Calculated properties

- gas-phase dissociation HfCl4(py)⁺ → HfCl3(py) + Cl⁺, py: pyridine: ωB97M-V//ωB97X-D3(BJ) (remark: not checked against measurements) reaction energy for dissociation at 0 K 8.24 eV
- Ge-substituted AlN in the rocksalt structure (cation-site occupancy: 18.8% Ge, 6.25% compensating vacancies), stress-free, one quasi-random Al36Ge9N48 cell: LDA (remark: the same calculation in r2SCAN+rVV10 missed its lab check) energy difference from the wurtzite phase, E − E_wurtzite 258.6 meV per formula unit
- a free-standing (001) film of 10 cation layers cut from rutile (P42/mnm) TiO2, in-plane lattice relaxed, with areas as cut, bare: one-shot HSE06 on r2SCAN+rVV10 orbitals and geometries (remark: not checked against measurements; one-shot gaps come out too wide in this compound; the k-mesh can miss a band edge) χ (bulk CBM, two-surface average) 2.85 eV
- Ge(111) whose top-layer Ge atoms each carry one Cl, etch step Cl2(g) → Cl (near the surface, with no covalent bond to it) + Cl (on its neighbour Ge), with the surface's Ge-Ge parted (the first reaction of Cl2 near the Ge-Ge back bond of (*Ge)3GeCl), 1.25 nm² cell: RPBE//r2SCAN+rVV10 (remark: not checked against measurements; its electronic state is in doubt) ΔE_rxn (separated reactants → product) 1.81 eV
- BCl3 adsorbed on the fluorinated m-HfO2(-111) surface with a surface F density of 18.3 nm⁻², coverage 0.76 per nm², intact: RPA@PBEsol//r2SCAN+rVV10 (remark: not checked against measurements; the surface is metastable, as it has a lower form) E_ads (negative for stable adsorption) -0.32 eV
- gas-phase dissociative electron attachment e⁻ + AlCl(NHMe) → AlCl⁻ + NHMe: ωB97M-V//ωB97X-D3(BJ) (remark: not checked against measurements) thermodynamic threshold energy at 0 K 1.96 eV
- gas-phase reaction Ti(CF3)(OMe)3 → Ti(CF3)(OMe)2 + OMe: PBE0-D3(BJ) (remark: not checked against measurements; a species has a lower, rearranged form) bond dissociation energy at 298 K (as an enthalpy) 389.3 kJ/mol, reaction entropy at a temperature of 298 K and a pressure of 1 bar 176 J/(mol K)
- bare Ru(0001), C atom (in C10H9Ru; bonded to H and 2 C, and to 2 Ru of the surface; one of 2 alike) of reacted RuCp2 (split into C10H9Ru (on Ru) and H (on Ru)), coverage 0.99 per nm²: RPBE ΔSCF on r2SCAN+rVV10 geometries (remark: not checked against measurements; other products may be lower) C 1s XPS chemical shift vs. C bonded to H, 2 C and Ru in RuCp2 vapor with the work function of the adsorbate-free surface added -0.56 eV